Computed values

An O atom (neighbours Ga at 1.86 Å (which has 3 O), Ga at 2.08 Å (6 O), In at 2.16 Å (4 O), In at 2.32 Å (6 O); 3.22 Å from the defect) at an O vacancy holding one H (charge 0; as H on metal; the missing O was bonded to 1 In, 2 Ga and 1 Zn; nearest metals In at 1.8 Å, Ga at 2.0 Å, Zn at 2.2 Å, Ga at 2.5 Å and Ga at 3.5 Å) in amorphous multicomponent oxide with In, Ga and Zn cations in a mole ratio of 3:2:1 was studied in LAK on r2SCAN geometries (remark: not checked against measurements; a learned potential made the glass; it may ionize in a larger cell; this form is never the stable one in HSE06), where its isotropic ¹⁷O hyperfine coupling equals -51.5 MHz, its principal ¹⁷O hyperfine value (smallest in size) equals -40.6 MHz, its principal ¹⁷O hyperfine value (middle in size) equals -40.9 MHz and its principal ¹⁷O hyperfine value (largest in size) equals -72.9 MHz.

A Ga atom (bonded to 4 O; 3.90 Å from the defect) (the higher in shift of 2 such) at an O vacancy holding one H (charge -1; as H on metal; the missing O was bonded to 3 Ga; nearest metals Ga at 1.5 Å, Ga at 1.6 Å, Ga at 2.1 Å, Ga at 2.7 Å and Ga at 3.4 Å) in amorphous multicomponent oxide with In, Ga and Zn cations in a mole ratio of 1:4:1 was studied in r2SCAN (remark: not checked against measurements; a learned potential made the glass; metals trap two of the electrons, and in HSE06 such forms are almost never as stable as charge +1; without the cell's charged background, about 0.2 eV higher per unit of positive charge; with the core hole its sign may differ), where its initial-state Ga 1s binding-energy shift (relative to its element's mean in the defect-free film) equals 0.09 eV and its initial-state Ga 1s binding-energy shift (relative to the same atom without the defect) equals 0.08 eV.

the aqueous cleavage of the Si-Si bond of SiH3-SiH3 (a cluster model of silicon) by two HF (3 additional explicit water molecules, 1 M preassociated etchant, direct pathway without adduct formation) was studied in ωB97M-V/C-PCM//B3LYP-D4 (remark: this method missed its lab check; the change with temperature is unreliable), where its log10 of the Eyring rate per bond in s⁻¹ (80 °C, 1 mol/L of preassociated etchant) equals -7.6.

Within HISS, C on N's site in wurtzite AlN (space group P63mc) (net spin 2 μB at charge +1 and 1 μB at charge 0) (remark: such values missed their lab check) is found to have a vertical emission energy if radiative (electron capture at charge +1) of 4.51 eV, a vertical photoionization energy (electron release from charge 0) of 6.34 eV, a vertical emission energy if radiative (hole capture at charge 0) of 0.27 eV and a vertical photoionization energy (hole release from charge +1) of 2.11 eV.

gaseous SiMe(OMe) (name: methoxo(methyl)silicon) was studied in binary-encounter-Bethe (BEB) theory on Hartree-Fock orbitals with an ωB97M-V threshold (remark: not checked against measurements), where its total electron-impact ionization cross section at 10 eV equals 0.437 Å², its total electron-impact ionization cross section at 12 eV equals 0.946 Å², its total electron-impact ionization cross section at 15 eV equals 1.87 Å², its total electron-impact ionization cross section at 20 eV equals 4.12 Å², its total electron-impact ionization cross section at 30 eV equals 7.43 Å² and its total electron-impact ionization cross section at 50 eV equals 10.1 Å².

Within optB88-vdW//rev-vdW-DF2, BH3 on the (110) surface of molybdenum precovered with 10.7 oxygen atoms per nm² (periodic surface cell of 1.12 square nanometres) (remark: the same calculation in rev-vdW-DF2 missed its lab check on clean surfaces; the layer has a lower arrangement that the search missed) is found to have an adsorption energy (negative if bound) of -1.86 eV and a change in adsorption energy from the clean surface (positive if weaker) of 0.95 eV.

Within r2SCAN, an O atom (bonded to 1 In, 1 Ga and 2 Zn; 3.30 Å from the defect) at an O vacancy holding one H (charge -1; as H on metal; the missing O was bonded to 2 In, 1 Ga and 1 Zn; nearest metals In at 1.8 Å, In at 1.9 Å, In at 2.7 Å, In at 3.3 Å and Ga at 3.6 Å) in amorphous In-Ga-Zn oxide (In:Ga:Zn = 5:1:3) (remark: such values missed their lab check; a learned potential made the glass; it may ionize in a larger cell; metals trap two of the electrons, and in HSE06 such forms are almost never as stable as charge +1) is found to have a quadrupole coupling C_Q of ¹⁷O of 2.36 MHz and a field-gradient asymmetry η of 0.61.

Within r2SCAN, interstitial Ti in BN (space group F-43m) (in the lowest form on its migration path) (remark: a rival form or path lies close; not checked against measurements) is found to have a lowest principal value of the elastic dipole (positive if it expands the crystal) (charge +2, Fermi level at the valence band top) of 42.9 eV, a middle principal value of the elastic dipole (positive if it expands the crystal) (charge +2, Fermi level at the valence band top) of 49.4 eV and a highest principal value of the elastic dipole (positive if it expands the crystal) (charge +2, Fermi level at the valence band top) of 51.2 eV.

the reaction Ru(Me-amd)* + O* → Ru(CH3NC(CH2)NCH3)* + OH* on Ru(10-11) (Me-amd: N,N'-dimethylacetamidinate) was studied in harmonic transition-state theory on optB88-vdW//rev-vdW-DF2 (remark: the same calculation in rev-vdW-DF2 missed its lab check on barriers; the barrier may be too low, as DFT didn't follow the whole path), where its log10 of the forward rate constant in s⁻¹ (200 °C, per site at unit coverages) equals 3.8, its log10 of the forward rate constant in s⁻¹ (300 °C, per site at unit coverages) equals 5.4, its log10 of the forward rate constant in s⁻¹ (400 °C, per site at unit coverages) equals 6.6 and its log10 of the backward rate constant in s⁻¹ (300 °C, per site at unit coverages) equals 7.1.

Within r2SCAN ΔSCF on r2SCAN+rVV10 geometries, a surface Hf atom (bonded to 6 O, and to N of the adsorbate; 1.3 Å below the adsorbate-free surface's top heavy atom) beside reacted trisilylamine (split into SiH3 (on O) and H6NSi2 (on Hf)) on bare monoclinic-phase HfO2 (-111) substrate (adsorption density 0.76 nm⁻²) (remark: its lab check passed, but had no case like this; other products may be lower; less sure for a transition metal in a compound) is found to have a core-level Hf 4f7/2 binding-energy shift (relative to the substrate's own line) of -0.24 eV, an initial-state part of the Hf 4f7/2 shift (relative to the substrate's own line) of -0.26 eV and a final-state (screening) part of the Hf 4f7/2 shift (relative to the substrate's own line) of 0.02 eV.

Within PBEsol on r2SCAN+rVV10 geometries, Ruddlesden-Popper Ca3Hf2O7 ((001) film at +2% biaxial strain, space group Cmc21, the ideal Ruddlesden-Popper cell's axes a ≤ b) (remark: not checked against measurements) is found to have a mean Born effective charge of O along a of -2.59 e, a mean Born effective charge of O along b of -2.59 e and a mean Born effective charge of O along c of -2.52 e.

Within r2SCAN, interstitial B at the metastable form of the coincidence interface of tetragonal MoSi2(110) with O-terminated α-quartz SiO2(0001) (Γ = 1/1.59 atoms/nm², 9:7 interface supercell, twisted by 19°, SiO2 lattice strained 4.4% and 4%) (remark: not checked against measurements; an idealized interface, with no sites tried inside the SiO2; the partner has distorted; the clean interface may be only metastable; the host has moments that may be an artifact) is found to have a segregation energy from an interstitial site in bulk MoSi2 (negative if bound) (most stable site) of -2.46 eV.